Calculated properties

InLaF6 (space group Fm-3m), (001)-plane biaxial strain: +2% / PBEsol / volume 21.9 Å³/atom
Nb6Pt3CuNi2 (space group C2/m), at 10 GPa / r2SCAN+SOC / volume 14.6 Å³/atom
Cd3SnS2Se2 (space group Cmmm) / r2SCAN+SOC / volume 22.6 Å³/atom
CuAl2-type CuIn2 / HISS / volume 19.7 Å³/atom